Calculated properties

bare Cu(111) versus methylated amorphous SiO2 (a model of SiOCH), with 2.8 Si-CH3 and 1.4 OH per nm², initial uptake of RuO4 after the inhibitor methanesulfonic acid (100 Pa; a full layer wherever it stays), precursor at 10 Pa
functional: transition-state theory on rev-vdW-DF2//r²SCAN+rVV10 (no better than guessing on published processes)
remark: this method missed its lab check on sticking probabilities; first steps on ideal surfaces, not a film's selectivity; one patch of a glass that a learned potential made; the slab may have a lower form; this approach missed its lab check on selectivity; uptake on Cu(111) is rough; uptake on SiOCH may be too low
log10 of the uptake rate on Cu(111) over that on SiOCH (150 °C): -0.6